DFT results

We ran LAK on r2SCAN geometries on an O atom (bonded to 1 In, 1 Ga and 1 Zn; 3.52 Å from the defect) at interstitial H (charge +1; as a hydroxyl; nearest metals Zn at 2.5 Å, Zn at 2.5 Å, In at 2.8 Å, Zn at 3.4 Å and In at 3.5 Å) in amorphous InGaZnO4 of low density (5.53 g/cm³) (remark: such values missed their lab check; a learned potential made the glass) and found that its oxygen-17 quadrupolar coupling C_Q is 5.36 MHz.